DFT results

compound  case  method  remark  result
Si0.5Ge0.5(100)-2×1 capped with one H per dimer atom  etch step (*Ge)(*GeH)(*Si)SiH + H2O(g) → (*Ge)(*GeH)(*Si)Si(OH) + H2(g) (H2O replacing H), site with one Si atom initially bonded to one H (1.49 Å), one Si (2.36 Å) and two Ge (2.40, 2.45 Å), 1.22 nm² surface cell  HSE06-D3(BJ)//r2SCAN+rVV10  not checked against measurements; one random arrangement of the alloy  binding energy of the reactant on the surface before reaction (negative if bound) -0.23 eV; energy of the separated products relative to the separated reactants -0.48 eV; reaction energy with products still adsorbed, relative to the separated reactants -0.58 eV; desorption energy (E_des) of the gas-phase product 0.10 eV
non-crystalline InGaZnO4 with 6.9 surface OH per nm²  reaction O-Ti(NMe2)3* + H2O → O-Ti(NMe2)2(OH)* + HNMe2 (co-reactant's ligand exchange; following O-H* + Ti(NMe2)4 → O-Ti(NMe2)3* + HNMe2; the grafted Ti is bonded to two O of the surface), cell cross-section 1.16 nm² parallel to the surface  HSE06-D3(BJ)//r2SCAN+rVV10  not checked against measurements; one patch of a glass that a learned potential made  pre-reaction adsorption energy, negative when bound -0.97 eV; reaction energy with both reactants and products at infinite separation 0.04 eV; overall reaction energy at the best site found, separated reactants to separated products -0.56 eV; energy change from separated reactants to products still adsorbed on the surface -0.41 eV; E_des of the gaseous product 0.45 eV
hydroxylated α-Al2O3(0001), with 15.3 bridging OH per nm²  reaction O-H* + SiH4 → O-SiH3* + H2 (first ligand exchange), 1.37 nm² cell  RPBE//r2SCAN+rVV10  not checked against measurements  pre-reaction adsorption energy, negative when bound 0.18 eV; reaction energy with both reactants and products at infinite separation 1.18 eV; overall reaction energy at the best site found, separated reactants to separated products -0.38 eV; energy change from separated reactants to products still adsorbed on the surface 1.21 eV; E_des of the gaseous product -0.03 eV
hydroxylated (111) surface of bixbyite-type In2O3, bearing 3.4 bridging OH groups per square nanometre  reaction O-H* + MoO2Cl2 → O-MoO2Cl* + HCl (first ligand exchange), cell cross-section 1.78 nm² parallel to the surface  rev-vdW-DF2//r2SCAN+rVV10  not checked against measurements; a more strongly bound state lies off this path  pre-reaction adsorption energy, negative when bound -1.58 eV